First-principles data

The reaction O-H* + HfCp(NMe2)3 → O-Hf(C5H5)(NMe2)2* + HNMe2 (HfCp(NMe2)3 = (cyclopentadienyl)tris(dimethylamido)hafnium) at a full inhibitor layer of benzotriazole (bound by benzotriazole + OH* → C6H4N3* + H2O; 2.1 per nm²) on amorphous SiO$_2$ surface bearing 4.1 OH groups per nm² (1.45 nm² supercell, gas pressure 10 Pa) was studied in transition-state theory on ωB97M-V//r2SCAN+rVV10 (remark: not checked against measurements; from a constrained structure, not a true saddle; one patch of a glass that a learned potential made; the slab has a lower form; the top may be a constrained point on the way into the layer; with estimated vibrations), where its log10 of the reverse rate constant in s⁻¹ (250 °C) equals 2.7.
Within rev-vdW-DF2//r2SCAN+rVV10, (cyclopentadienyl)tris(dimethylamido)hafnium adsorbed on a full inhibitor layer of benzotriazole (bound by benzotriazole + OH* → C6H4N3* + H2O; 4.2 per nm²), less one molecule per cell, on amorphous HfO$_2$ surface bearing 6.7 OH groups per nm² (slab cell with a surface area of 1.19 nm²) (remark: not checked against measurements; one patch of a glass that a learned potential made) is found to have a molecular adsorption energy (negative if bound) of -0.72 eV.